Calculated properties

Calculations on a (103)-oriented Al1 Tc3 W2 surface (P4/mmm) with r2SCAN meta-GGA yield an E_surf of 3.04 J/m^2.